Simulation summary

* a-InGaZnO$_{4}$ surface at a coverage of 6.9 OH/nm², band of the torsion of CH3 bonded to C (2 modes per cell) at the reacting site before the step O-SiH2(NHtBu)* + H2O → O-SiH2(OH)* + tBuNH2 (earlier: SiH2(NHtBu)2 binds at O-H and loses NHtBu as tBuNH2), 1.2 nm² supercell: r2SCAN+rVV10 (remark: such values missed their lab check in r2SCAN+rVV10; one small patch, and a learned potential made the glass) harmonic wavenumber (intensity-weighted mean) 311 cm-1, harmonic wavenumber with D in place of H 225 cm-1
* Q³ α-cristobalite SiO$_{2}$(101) surface (4.9 SiOH nm⁻²), gain peak (mostly the bend of OH bonded to Si; the higher in wavenumber of 2 such) in the infrared difference spectrum (after less before, reacting groups only, field normal to the surface, 20 cm-1 line width) of the step O-H* + SiMe3(NC4H8) → O-SiMe2(NC4H8)* + CH4, 1.6 nm² supercell: r2SCAN+rVV10 (remark: such values missed their lab check in r2SCAN+rVV10; the product may have lower forms) harmonic wavenumber 1308 cm-1
* NH$_{2}$/NH-terminated β-Si$_{3}$N$_{4}$(0001) (6.0 NH$_{2}$ nm⁻², 6.0 NH nm⁻²), band of the rock of CH3 bonded to C (mixed with the rock of CH3 bonded to N; one mode per cell) at the reacting site after the step N-Hf(NH2)(NEtMe)2* + NH3 → N-Hf(NH2)2(NEtMe)* + HNEtMe (earlier: Hf(NEtMe)4 binds at N-H and loses NEtMe as HNEtMe, then NH3 replaces the grafted group's NEtMe with NH2, releasing HNEtMe), 1.5 nm² supercell: r2SCAN+rVV10 (remark: such values missed their lab check in r2SCAN+rVV10; the product may have lower forms) harmonic wavenumber 1088 cm-1
* polar orthorhombic hafnium(IV) oxide (Pca2$_{1}$, No. 29), C–La defect pair (CO–LaHf), charge -1, at a 4-fold site of O, C1 symmetry, local vibrational mode: the only one, an asymmetric Hf-C-Hf stretch: HSE06 at r2SCAN's lattice (remark: its lab check passed, but had no case like this) harmonic wavenumber 882 cm-1
* otherwise clean Si0.75Ge0.25(001)-2×1, band of the bend of SiH bonded to three Si (2 modes per cell) at the reacting site before the step Cl* + H* → HCl(g) (at neighbouring atoms of two dimers in one row (Si-Cl and Si-H)), 2.4 nm² supercell: r2SCAN+rVV10 harmonic wavenumber (intensity-weighted mean) 614 cm-1, harmonic wavenumber with D in place of H 453 cm-1
* adsorbate-free Rh(111), band of the in-plane vibration of H bonded to three Rh (the higher in wavenumber of 2 such; one mode per cell) at the reacting site before the step OMe* + H* → MeOH (earlier: MeOH dissociates at a bond to H), 1.0 nm² supercell: DFT-PBEsol (remark: such values missed their lab check in r2SCAN+rVV10) harmonic wavenumber 864 cm-1
* adsorbate-free Ru(0001), band of the umbrella of CH3 bonded to In (2 modes per cell) at the reacting site after the step InMe3 → InMe2* + Me*, 1.0 nm² supercell: r2SCAN+rVV10 (remark: such values missed their lab check in r2SCAN+rVV10; the product may have lower forms) harmonic wavenumber (intensity-weighted mean) 1127 cm-1, harmonic wavenumber with D in place of H 864 cm-1
* bare W(110), band of the W-O stretch of O bonded to Mo and W (mixed with the Mo-O stretch of O bonded to Mo and W; one mode per cell) at the reacting site after the step MoOCl4 → MoOCl3* + Cl*, 1.1 nm² cell: rev-vdW-DF2 (remark: such values missed their lab check in r2SCAN+rVV10; the product may have lower forms) harmonic wavenumber 611 cm-1
* (NH$_{2}$ + H)/Si(100)-(2×1) with one pair on every dimer and all pairs oriented alike along the row, band of the twist of CH2 bonded to C and N (mixed with the wag of CH2 bonded to C and N; 3 modes per cell) at the reacting site after the step N-H* + Hf(NEtMe)4 → N-Hf(NEtMe)3* + HNEtMe, 1.2 nm² supercell: DFT-PBEsol (remark: the product may have lower forms) harmonic wavenumber (intensity-weighted mean) 1272 cm-1
* adsorbate-free Mo(110), band of the in-plane vibration of H bonded to three Mo (the highest in wavenumber of 3 such; one mode per cell) at the reacting site before the step SiH2* → SiH* + H* (earlier: SiH4 dissociates at its bond to H, then the fragment gives H to the face), 1.1 nm² supercell: rev-vdW-DF2 (remark: such values missed their lab check in r2SCAN+rVV10) harmonic wavenumber 888 cm-1
* hydroxylated α-Al2O3(0001), with 15.3 bridging OH per nm², band of the symmetric C-H stretch of CH2 bonded to two C (one mode per cell) at the reacting site after the step O-H* + Ru(EtCp)2 → O-Ru(EtCp)* + EtCpH, 1.4 nm² cell: DFT-PBEsol (remark: such values missed their lab check in r2SCAN+rVV10; the product may have lower forms) harmonic wavenumber 2916 cm-1
* wurtzite GaN (P63mc), O on N's site next to interstitial F, charge 0, Cs symmetry, local vibrational mode: the 3rd highest of 5, mainly a stretch of Ga-F, in a phonon gap: DFT-r2SCAN (remark: its lab check passed, but had no case like this) harmonic wavenumber 456 cm-1, harmonic wavenumber (72-site cell, one k-point) 454 cm-1, harmonic wavenumber (¹⁸O in place of ¹⁶O at the defect's O) 456 cm-1